Computed values

compound; space group; case; method; result
Cs3GdSc2O6; C2/m; -; r2SCAN meta-GGA; cell volume per atom 17.1 Å^3/atom
AcIrSe3; Pnma; -; r2SCAN meta-GGA; formation energy -1.34 eV atom⁻¹
Os2IrP6; Pnnm; -; r2SCAN meta-GGA; magnetic moment per atom 0.00 μ_B/atom
CaBe2Ge2-type ThCo2P2(100) surface; -; -; RPBE; "E_ad of H using RPBE -0.71 eV; E_ad of N using RPBE -0.76 eV; ΔE_H* − ΔE_N* (RPBE) 0.05 eV"
TaMoC; P4/nmm; -; r2SCAN meta-GGA; "shear modulus of elasticity 162 GPa; Young's modulus (Y) 410 GPa"
BaMg3Ga2Ge2O10Cl2; P-1; -; HSE06 hybrid DFT; calculated band gap 5.64 eV
NiPt2Te2; R-3m; -; r2SCAN meta-GGA; cell volume per atom 19.0 Å^3/atom
SrLa3Al2Ir2O12; R-3; -; r2SCAN meta-GGA; cell volume per atom 11.7 Å^3/atom
TlMn15S15Cl; R3m; -; HSE06 hybrid DFT; calculated band gap 1.19 eV
Cd4ZnBe3S8; Pc; (230) surface; r2SCAN+rVV10; surface energy γ 0.63 J m⁻²
ordered Ge0.125Si0.875C; P3m1; H_i center; r2SCAN+rVV10, against HSE06's band edges; "donor energy level below the bottom of the conduction band 1.39 eV; acceptor CTL w.r.t. VBM 1.47 eV; depth of the defect's deepest level from the nearer band edge 1.39 eV"
ScHf3N4; Pm-3m; -; DFT-LDA; calculated band gap 0.00 eV
LiTa5O13; Pmc21; NM calculation; r2SCAN meta-GGA; formation energy -3.04 eV atom⁻¹
D022 NbPd3; I4/mmm; -; r2SCAN meta-GGA; "density ρ 11.21 g/cm^3; energy relative to competing phases -41 meV per atom; cohesive energy 5.12 eV atom⁻¹; N(E_F) 0.46 per eV per atom"
HgSn8Se8; P213; NM calculation; r2SCAN+rVV10; formation energy -0.37 eV atom⁻¹
V8Si3Te7; Amm2; -; GGA-PBEsol; formation energy -0.42 eV atom⁻¹
CoAlO3; R3c; ion: Cu, by: interstitial, directions: 1; a search for hops corrected in HSE06 (with a learned potential, which alone relaxed some or all structures); HSE06 migration barrier of interstitial Cu along the lowest-energy path 3.05 eV
Tl4HfS4; P21/c; -; r2SCAN+rVV10; "shear modulus of elasticity 10 GPa; Young's modulus (Y) 26 GPa"
NiPtZn2; P4/mmm; -; r2SCAN meta-GGA; calculated band gap 0.00 eV
TmLuCl6; R-3; -; r2SCAN meta-GGA; "density ρ 4.26 g/cm^3; energy relative to competing phases 24 meV per atom"
TlY2BiO7; P-1; -; HSE06 hybrid DFT; calculated direct band gap 2.71 eV
Nb8Si11As5; Amm2; -; r2SCAN meta-GGA; formation energy -0.55 eV atom⁻¹
Pt4Si7; R-3m; -; r2SCAN meta-GGA; "resistivity × mean free path (ρλ) 22.0 10⁻¹⁶ Ω m²; ρ_0λ along the optimal transport axis 16.7 10⁻¹⁶ Ω m²; ρλ figure of merit along the least favorable axis 60.2 10⁻¹⁶ Ω m²; net transport spin polarization along the majority-spin direction 0.00 %"
ZrGaGe2; Cmcm; -; r2SCAN meta-GGA; cell volume per atom 18.3 Å^3/atom